[r2SCAN] TiAlN2 [I41/amd], B trapped at a vacancy of Ti, B next to 3 N, one Al atom moved from its own site to a site of Ti (remark: not checked against measurements; the lone vacancy reconstructs, with one Al atom moved from its own site to a site of Ti): binding energy of interstitial B to the vacancy (positive if they attract, without zero-point energy) = 4.02 eV, binding energy of interstitial B to the vacancy (positive if they attract, with zero-point energy) = 4.03 eV
[r2SCAN] TiSi2 [Cmcm], B trapped at a vacancy of Ti, B next to 3 Si and 3 Ti, host Si displaced off the lattice sites (remark: not checked against measurements): binding energy of interstitial B to the vacancy (positive if they attract, without zero-point energy) = 0.76 eV, binding energy of interstitial B to the vacancy (positive if they attract, with zero-point energy) = 0.80 eV